DFT results

Calculations on the point defect N_i in beta-N4Si3 (charge 0, spin 1/2, about Cs symmetry, nucleus: Si with 4 N at 1.68 to 1.71 Å, 1.68 Å from the atom with the most spin) with r2SCAN on HSE06 geometries yield a Voronoi spin population of the atom of 0.023 electrons.
Calculations on the point defect Ti_Hf in monoclinic HfO2 (charge -1, spin 1/2, about C1 symmetry, nucleus: Ti with 7 O at 2.03 to 2.32 Å, part of the defect and with the most spin) with PBEsol on HSE06 geometries yield a Voronoi spin population of the atom of 0.823 electrons.
Calculations on the point defect Zn_Si in 4H-CSi (4H polytype, charge +1, spin 3/2, on the hexagonal site of Si, about C3v symmetry, nucleus: Si with 4 C at 1.87 to 1.88 Å, 1.87 Å from the atom with the most spin, mean of 3 alike) with r2SCAN on HSE06 geometries yield a Voronoi spin population of the atom of 0.005 electrons.
With DD-PBE0 on HSE06 geometries, we obtain for the (V_Si + N_Si) complex in c-Si (charge 0, spin 1/2, about Cs symmetry, nucleus: Si with 3 Si at 2.36 to 2.48 Å, 3.65 Å from the atom with the most spin, mean of 2 alike) a Voronoi spin population of the atom of 0.033 electrons.
With HSE06 hybrid DFT, we obtain for the (O_i + Sn_Si) complex in alpha-quartz O2Si (P3221) (charge +1, spin 1/2, about C1 symmetry, nucleus: Sn with 5 O at 1.88 to 2.24 Å, part of the defect, 2.2 Å from the atom with the most spin) a Voronoi spin population of the atom of -0.002 electrons, an integrated s spin density inside the atomic PAW sphere of -0.001 electrons, a PAW-sphere p spin population of the atom of -0.003 electrons, a d-orbital spin population in the atom's PAW sphere of -0.001 electrons and a f-orbital spin population in the atom's PAW sphere of 0.001 electrons.
With DD-PBE0 on HSE06 geometries, we obtain for the (V_In + Sn_In) complex in cubic In2O3 (charge -1, spin 1/2, on the In site with 6 O at a mean 2.18 Å and the In site with 6 O at a mean 2.19 Å, about C1 symmetry, nucleus: Sn with 6 O at 1.99 to 2.15 Å, part of the defect, 5.36 Å from the atom with the most spin) (remark: this charge is never the stable one) a Voronoi spin population of the atom of 0.000 electrons.